DFT results

Calculations on LiNH2 (space group P21212) with vdW-DF3-opt2 yield a theoretical E_gap of 3.15 eV. With r²SCAN, we obtain for As2BaTh (space group P63/mmc, No. 194) a modulus of elasticity in shear of 35 GPa and a Young's modulus E of 88 GPa. With r2SCAN+rVV10, we obtain for Li2LuYTe4 (space group P2/m) a modulus of elasticity in shear of 26 GPa and a Young's modulus E of 64 GPa. With r2SCAN+rVV10, we obtain for EuInNa2Sb2 (space group Pmc21, No. 26) an elongation of the equilibrium crystal shape of 1.02, a Wulff shape flatness of 1.02, a fractional area of the dominant set of symmetry-equivalent faces on the Wulff polyhedron of 44 %, an area-averaged γ of the equilibrium crystal shape (ECS) of 0.41 J/m², an E_f of a 5 nm nanoparticle of -0.565 eV/atom and a degree of sphericity of the equilibrium crystal habit of 0.92. With G0W0@r2SCAN (with r2SCAN's spin-orbit coupling added), we obtain for PdSiSe3 (space group C2/m) a theoretical direct bandgap E_g,dir (G0W0 with SOC) of 2.24 eV and a theoretical offset of the smallest direct gap above the band gap in G0W0 with SOC of 0.24 eV. Calculations on AsRa2 (space group P-3m1, No. 164) with r2SCAN+rVV10 yield a magnetic moment of 0.00 μ_B/atom. With r²SCAN, we obtain for AsBHf2O8 (space group I-4, No. 82) a formation energy of -2.69 eV/atom. With r²SCAN, we obtain for sodium metaaluminate (NaAlO2) (space group Pna21, No. 33) a clamped-ion permittivity ε_∞ computed with the r2SCAN functional of 2.49. With r2SCAN+rVV10, we obtain for the (11-20) surface of K2Au (space group P63/mmc) a surface energy per unit area of 0.12 J/m². With r²SCAN, we obtain for Li2ZnF4 (space group Cmmm) a volumetric mass density of 3.56 g cm⁻³, a formation energy ΔE_cp relative to the most competing phases of 68 meV atom⁻¹ and a cohesive energy of 4.02 eV/atom. With GW (G0W0@r2SCAN), we obtain for ordered WSe1.5S0.5 (space group R3m, No. 160) (start: r²SCAN) a theoretical E_gap of 1.69 eV. Calculations on Sc2Se2Te (space group R-3m, No. 166) with r2SCAN+rVV10 yield a volumetric mass density of 4.84 g cm⁻³, a formation energy ΔE_cp relative to the most competing phases of 76 meV atom⁻¹ and a cohesive energy of 4.99 eV/atom. With r²SCAN, we obtain for NaLa2Th3 (space group P-3m1) a modulus of elasticity in shear of 16 GPa and a Young's modulus E of 41 GPa. Calculations on Al4Sb4Se9Zn9 (space group I-4, No. 82) with r²SCAN yield a shallow-donor binding energy in the hydrogenic effective-mass approximation of 16.0 meV, a donor Bohr radius of 41.8 Å and a static dielectric constant for point-charge screening of 10.8. Calculations on the (101) facet of AlCu2Er6 (space group Immm, No. 71) with r²SCAN yield a surface energy per unit area of 1.20 J/m². Calculations on Al5BeCu4LiMg9Te20 (space group P1, No. 1) with r2SCAN+rVV10 yield a bulk elastic modulus of 46 GPa. Calculations on AlCo5Te2 (space group I4/mmm, No. 139) with r²SCAN (remark: the magnetic order is undecided) yield a maximum on-site magnetic moment of 2.06 μB, a saturation magnetic polarisation J_s of 0.55 T, an absolute spin polarisation at the Fermi level of 39 % and an energy of the lowest non-ferromagnetic order relative to the ferromagnetic state of 0.0 meV per magnetic atom. Calculations on a H interstitial defect (H_i) in CuMo3S14TaW3 (space group R3, No. 146) with the study of a defect (r2SCAN+rVV10, against HSE06's band edges) yield a defect formation energy (DFE) with E_F at the center of the band gap, under defect-favoring growth conditions of 2.00 eV. Calculations on Hf2Li4N5Sc (space group P21/m, No. 11) with r²SCAN yield a formation energy of -1.49 eV/atom. Calculations on Nb2S4Tl (space group R-3m, No. 166) with r2SCAN+rVV10 yield a volumetric mass density of 5.89 g cm⁻³, a formation energy ΔE_cp relative to the most competing phases of 69 meV atom⁻¹, a cohesive energy of 5.14 eV/atom and an electronic DOS g(E_F) of 0.62 per eV per atom. With r2SCAN+rVV10, we obtain for AgBr24Cl12Sr12Tl11 (space group Cm, No. 8) a modulus of elasticity in shear of 9 GPa and a Young's modulus E of 24 GPa. Calculations on the (112) facet of Ru4SiSnTi2 (space group P4/mmm, No. 123) with r²SCAN yield a vacuum work function of 4.41 eV. With r²SCAN, we obtain for LuNaO2 (space group R-3m, No. 166) a formation energy of -3.06 eV/atom. Measurements on V2O3 (corundum type, R-3c) find a density of 4.95 g/cm³. With r2SCAN+U, we obtain for monoclinic vanadium trioxide a volumetric mass density of 4.91 g cm⁻³ and a formation energy ΔE_cp relative to the most competing phases of -47 meV atom⁻¹. With r²SCAN, we obtain for AuW2N3 (space group P-6m2) a volume per atom of 11.4 Å³/atom. With HSE06, we obtain for strontium metatantalate (SrTa2O6) (space group Aea2, No. 41) an electronic contribution to the dielectric constant of 3.73, a lowest optical phonon frequency at Γ of 83 cm⁻¹ and a highest Γ-point phonon frequency including LO–TO splitting of 922 cm⁻¹. Calculations on the (112) facet of Cl5Cs3Mg (space group I4/mcm, No. 140) with r2SCAN+rVV10 yield a surface energy per unit area of 0.27 J/m². Calculations on Al5GaO9 (space group C2/m, No. 12) with r²SCAN yield a volume per atom of 9.5 Å³/atom. Calculations on Al2AsCs2RbSe3 (space group P21/m, No. 11) with r2SCAN+rVV10 yield a magnetic moment of 0.00 μ_B/atom. With r²SCAN, we obtain for GaNbRh2 (space group I4/mmm, No. 139) a bulk elastic modulus of 231 GPa. Calculations on Cs2Hf15Al3Bi6 (space group P-3m1) with r2SCAN+rVV10 yield a theoretical E_gap of 0.00 eV. With r2SCAN+U, we obtain for HgMnO12Te3 (space group P21/c, No. 14) (remark: the magnetic order is undecided) a maximum on-site magnetic moment of 2.58 μB, a saturation magnetic polarisation J_s of 0.15 T and an energy of the lowest non-ferromagnetic order relative to the ferromagnetic state of 0.0 meV per magnetic atom.